Computed values

Hf<sub>2</sub>PS<sub>2</sub> (R-3m) by r2SCAN+rVV10 => PDOS(E<sub>F</sub>) of hafnium 5d orbitals per eV per atom of Hf 0.46, PDOS(E<sub>F</sub>) of phosphorus 3p orbitals per eV per atom of P 0.073, PDOS(E<sub>F</sub>) of sulfur 3p orbitals per eV per atom of S 0.13
calcium aluminum telluride (CaAl<sub>2</sub>Te<sub>4</sub>) (I422) by r2SCAN+rVV10 => calculated min. direct gap (incl. SOC) 1.81 eV
Mn-Pt-Al compound MnPt<sub>2</sub>Al<sub>4</sub> (R-3m) by r²SCAN => mean atomic volume 15.4 Å³/atom
NH5VSe2O7 (P21/m) by r2SCAN+U => net magnetic moment μ 0.00 Bohr magnetons per atom
MgMn(SeO<sub>4</sub>)<sub>2</sub> (I-4m2) by HSE => calculated band gap 4.15 eV
C<sub>14</sub>H<sub>15</sub>NO<sub>2</sub> (Aea2) by r2SCAN+rVV10 => average electron effective mass 2.60 m_e
C18H16N14O2Zn (P-1) by r2SCAN+rVV10 => elastic constant C<sub>44</sub> 30.3 GPa, elastic constant C<sub>55</sub> 9.0 GPa, elastic constant C<sub>66</sub> 8.5 GPa, elastic constant C<sub>14</sub> 4.3 GPa, elastic constant C<sub>15</sub> 0.8 GPa, elastic constant C<sub>16</sub> -1.3 GPa
barium cerium bromide (Ba<sub>2</sub>CeBr<sub>8</sub>) (C2/m) by r2SCAN+rVV10 shifted to the HSE06 gap => calculated offset of the absorption onset above the band gap 0.33 eV, lowest photon energy with direct absorption coefficient α<sub>dir</sub> ≥ 10 μm⁻¹ 2.77 eV, absorption coefficient at 589 nm from direct transitions 0.00 per μm, ideal PCE at 0.5 μm absorber thickness (direct transitions only) 12.8 %